Calculated properties

Compound & Symmetry & Case & Theory & Remark & Result \\
\hline
diamond cubic silicon & Fd-3m & C_i-Sb_Si complex, charge +1, Cs symmetry, local vibrational mode: the 2nd highest of 3, mainly a stretch of Si-C & HSE06 at r2SCAN's lattice & - & vibrational wavenumber in the harmonic approximation using a cell with 64 sites and a single k point 966 cm^-1 \\
gaseous Mo(O2CH)3⁻ & - & quintet, anion of: tris(formato)molybdenum & ωB97X-D3(BJ) & - & Hirshfeld partial charge on molybdenum 0.52 e; least positive Hirshfeld charge on one formato ligand -0.54 e; most positive Hirshfeld charge on one formato ligand -0.43 e; net Hirshfeld spin population at the Mo site 3.58; lowest Hirshfeld spin population on one formato ligand 0.14; highest Hirshfeld spin population on one formato ligand 0.15 \\
Y/P co-doped tetragonal HfO2 (P42/nmc) with 9.38% Y and 9.38% P on the cation sites & - & σ = 0, single SQS configuration, Hf26Y3P3O64 & LDA & not checked against measurements; the tetragonal cell is distorted, and is tetragonal only on average; the cell is held, and may deform if free & tr(ε∞)/3 4.88 \\
gas-phase dissociation GeMe(NH2)3⁺ → Ge(NH2)3⁺ + CH3 & - & - & ωB97M-V//ωB97X-D3(BJ) & not checked against measurements & fragmentation energy at 0 K 0.98 eV \\
amorphous Si3N4 with surface densities of 4.3 NH2 and 4.3 NH per nm² & - & inhibitor layer of 1-octanethiol (bound by OctSH + NH2* → C8H17S* + NH3), A = 1.16 nm², θ = 0.9 molecules nm⁻² & r2SCAN+rVV10 & one patch of a glass that a learned potential made; the slab has a lower form; this layer may not form & covered area fraction (van der Waals spheres) 0.48; diameter of the largest gap in the layer 5.6 Å; mean top-atom height of the adsorbed molecules above the surface 4.4 Å \\
gaseous SnCl3(NMe2) & - & name: trichloro(dimethylamido)tin & binary-encounter-Bethe (BEB) theory on Hartree-Fock orbitals with an ωB97M-V threshold & not checked against measurements & 70 eV total electron ionisation (EI) cross-section 19.4 Å²; 100 eV total electron ionisation (EI) cross-section 18.7 Å²; 200 eV total electron ionisation (EI) cross-section 14.7 Å²; 500 eV total electron ionisation (EI) cross-section 8.49 Å²; 1000 eV total electron ionisation (EI) cross-section 5.11 Å² \\
a-InGaZnO4 at a low density of 5.53 g/cm³ & - & O atom (bonded to 1 In, 1 Ga and 2 Zn; 3.00 Å from the defect) at interstitial H (charge -1; as a hydroxyl; nearest metals Zn at 2.4 Å, Zn at 2.6 Å, In at 2.8 Å, Zn at 3.2 Å and In at 3.3 Å) & HSE06 on r2SCAN geometries & such values missed their lab check; a learned potential made the glass; metals trap two of the electrons, and in HSE06 such forms are almost never as stable as charge +1 & ¹⁷O NMR quadrupolar coupling parameter C_Q 2.52 MHz \\
RuAl & Pm-3m & Sb on Al's site & PBEsol & not checked against measurements & formation energy relative to the most stable Sb site in the extreme Ru-rich limit, where a native defect has zero formation energy 0.00 eV; formation energy relative to the most stable Sb site in the extreme Al-rich limit, where a native defect has zero formation energy 0.00 eV; defect formation energy relative to the lowest-energy Sb site, with chemical potentials halfway between their extremes 0.00 eV \\
Zr(SiH3)3⁻ formation through loss of neutral SiH3 in DEA to gaseous Zr(SiH3)4 & - & - & B2GP-PLYP-D3(BJ)//ωB97X-D3(BJ) & not checked against measurements & 0 K thermochemical limit for the reaction 0.49 eV \\
bixbyite indium oxide & Ia-3 & point defect Re_In, ground-state configuration in each charge state & HSE06 & the supercell may bias an open shell's anisotropy; not checked against measurements & minimum dE_f/dε over defect orientations for biaxial tensile strain in the (001) plane, q = +2, EF at the VBM 25 meV/%; upper bound over defect orientations of the formation energy change per unit tensile biaxial strain in the (001) plane, charge +2, Fermi level at VBM 39 meV/%; minimum ∂E_form/∂ε over orientations, uniaxial tension along [110] with lateral relaxation, charge state +2, Fermi level at Ev 8 meV/%; maximum strain derivative of the defect formation energy over orientations, uniaxial tension along [110], charge state +2, Fermi level at the VBM 13 meV/% \\
freestanding Hf0.5Zr0.5O2 membrane with (100) faces and 3 cation layers, derived from the polar oIII polymorph (Pca2_1) & - & polar axis along c, alternating Hf and Zr planes, clean surfaces labeled by the as-cut polarization & r2SCAN+rVV10 & not checked against measurements; the film left that phase as it relaxed, and what it became depends on the search; the k-mesh can miss a band edge & IP of the P+ surface 7.56 eV; IP (P⁻ surface) 7.57 eV; electron affinity E_vac − EC on the side with positive bound polarization charge 3.43 eV; EA of the negatively polarized surface 3.44 eV; calculated E_gap (counting any surface states) 4.13 eV \\
gas-phase reaction BBr3 → BBr2 + Br & - & - & a collision-limit estimate on r2SCAN-D4//PBE0-D3(BJ) & not checked against measurements & log10 of an upper bound on the high-pressure rate constant in s⁻¹ at 200 °C -26.7; log10 of an upper bound on the high-pressure rate constant in s⁻¹ at 300 °C -19.0; log10 of an upper bound on the high-pressure rate constant in s⁻¹ at 400 °C -13.7 \\
CH3-terminated amorphous SiO2 (4.1 Si-CH3 nm⁻²) & - & O atom (in O2; bonded to O, and to C of the surface) of reacted O2 (turned into CH3O2 (with CH3 from the slab, on Si)), θ = 0.69 nm⁻² & r2SCAN+rVV10 & one small patch, and a learned potential made the glass; other products may be lower & r(O-O) 1.47 Å; O–C(surf) bond length 1.41 Å; Δz above the uppermost heavy atom of the adsorbate-free surface -0.6 Å \\
dissociation of adsorbed CHCHO into adsorbed C2H2 and O on Ni(111) & - & - & RPBE//rev-vdW-DF2 & - & activation energy (Ea) relative to the adsorbed reactant state 1.21 eV \\
YPt2Si2 & I4/mmm & r2SCAN-optimized geometry & r2SCAN + Boltzmann transport with a constant mean free path & not checked against measurements & transverse orbital magnetoresistance Δρ/ρ at Bλ = 100 T nm (averaged over three axes) 0.87 %; transverse orbital magnetoresistance Δρ/ρ at Bλ = 1000 T nm (averaged over three axes) 31 %; three-axis-averaged longitudinal orbital magnetoresistance at Bλ = 100 T·nm 0.31 %; three-axis-averaged longitudinal orbital magnetoresistance at Bλ = 1000 T·nm 10 % \\
gaseous WO2Et2 & - & name: diethyldioxotungsten & B2GP-PLYP-D3(BJ)//ωB97X-D3(BJ) & not checked against measurements & adiabatic ionization energy (AIE) including structural rearrangement of the cation 9.34 eV; vertical electron affinity (VEA) 0.40 eV; electron affinity (adiabatic) 1.06 eV; vertical photodetachment energy of the anion 1.68 eV \\
defect complex of Sn_Ga and H near the interface of amorphous SiO2 on amorphous InGaZnO4 & - & depth in a-InGaZnO4 = 0.2 Å, relative to interface 1 & r²SCAN & one site in one model; not checked against measurements & dissociation energy for release of a free H atom, EF = E_VBM of a-InGaZnO4 4.37 eV; binding energy Eb referenced to an isolated H atom, positive for a bound state, for the Fermi level at the middle of the amorphous InGaZnO4 band gap 3.61 eV; binding energy of H relative to a free H atom (positive if bound), Fermi level at the CBM of amorphous InGaZnO4 2.86 eV \\
AlH2Br(ads) → AlH2(ads) + Br(ads) on Al-terminated Al3Ti(110) & - & - & optB88-vdW//rev-vdW-DF2 & this method puts whole depositions too far uphill & ΔEr (each adsorbed species calculated separately) 0.25 eV \\
gas-phase dissociation BMe(OtBu) → B(OtBu) + CH3 & - & - & ωB97M-V//ωB97X-D3(BJ) & not checked against measurements & bond dissociation energy (BDE) at 0 K 2.23 eV \\
hafnium silicate & I4_1/amd & H_i-H_i complex, ground-state configuration in each charge state & DD-r2SCAN & not checked against measurements & lowest principal value of the elastic dipole tensor for q = -2, EF = E_VBM (positive = expansive) -2.0 eV; middle principal elastic dipole moment at charge -2, Fermi level at VBM (sign convention: positive expands the crystal) 5.0 eV; P_max(q = -2, EF = E_VBM), largest eigenvalue of the elastic dipole tensor (positive = expansion) 22.5 eV \\
vacancy-compensated Cr-doped Pca2₁ ZrO2, Cr on 6.25% of cation sites and vacancies on 1.56% of O sites & - & σ = 0, single SQS configuration, Zr30Cr2O63 & PBEsol & not checked against measurements & tr(ε∞)/3 5.61 \\
NH2- and H-covered AlN(10-10), each outermost Al bearing one NH2 and each outermost N one H & - & reaction N-AlEt2* + NH3 → N-AlEt(NH2)* + C2H6 (co-reactant's ligand exchange; following N-H* + AlEt3 → N-AlEt2* + C2H6; the grafted Al is bonded to one N and one NH2 of the surface), surface cell area 0.93 nm² & HSE06-D3(BJ)//r2SCAN+rVV10 & not checked against measurements & energy of adsorption before reaction, with negative values for bound states -0.42 eV; reaction energy after desorption of the gaseous product, relative to the separated reactants -0.60 eV; ΔE_rxn from the separated reactants to the separated products, at the most favourable site found -1.24 eV; E(adsorbed products) − E(separated reactants), before desorption -0.91 eV; product desorption energy 0.31 eV \\
the aqueous cleavage of the Hf-O bond of Hf(OH)3-OY(OH)2(H2O) (a cluster model of doped or mixed HfO2) by acid hydrolysis with H3O⁺ & - & 3 further explicit waters, etchant at 1 mol/L, hydrolysis & PBE0-D3(BJ)/SMD//B3LYP-D4 & this method missed its lab check; the change with temperature is unreliable; the metal has fewer neighbors than in many solids, so may react far more easily than its film; the metal may hold too few waters; ωB97M-V's barriers on metals are below measured ones; forms with a further bridge, which can be much lower, were left out & base-10 logarithm of the per-bond Eyring rate in s⁻¹ at 80 °C and an etchant concentration of 1 mol L⁻¹ 7.3; base-10 logarithm of the per-bond Eyring rate in s⁻¹ at 160 °C and an etchant concentration of 1 mol L⁻¹ 8.4 \\
peroxide O-O bond arising from self-trapping of holes (net charge +2) in amorphous In-Ga-Zn-O with [In]:[Ga]:[Zn] = 1:1:4 & - & within a few Å of an O site at the valence band maximum, originally coordinated to four Zn atoms at 1.90, 2.00, 2.04 and 2.05 Å & HSE06 & a learned potential made the glass; not checked against measurements, and a related check on crystals missed; one site in one model; includes a lasting rearrangement of the glass & (0/+2) thermodynamic transition level below the conduction band edge 1.61 eV; (0/+2) thermodynamic transition level above the valence band edge 0.77 eV \\